DFT results

Cu$_4$Sb$_3$SnSr$_2$ in P$\bar{4}$m2, #115 | r²SCAN | elastic shear modulus: 22.1 GPa | Young's modulus: 59.8 GPa | universal anisotropy index (5G_V/G$_R$ + K$_V$/K$_R$ − 6): 0.45
BaBiO3 in R-3 | r²SCAN | electric field gradient (EFG) V$_{zz}$ at bismuth nuclei: 6.87 ×10²¹ V/m²
Fe$_5$TaTi$_4$ in P4/mmm, #123 | r²SCAN+SOC | magnetocrystalline anisotropy coefficient: 0.13 MJ/m³ | magnetic anisotropy ΔE: 0.051 meV per magnetic atom
TiO$_2$(110) (P4$_2$/mnm)/BaAu$_2$P$_4$(001) heterojunction | r²SCAN+rVV10 with HSE06 band edges | valence-band offset (TiO$_2$ minus BaAu$_2$P$_4$): -2.75 eV | conduction-band offset (TiO$_2$ minus BaAu$_2$P$_4$): -0.13 eV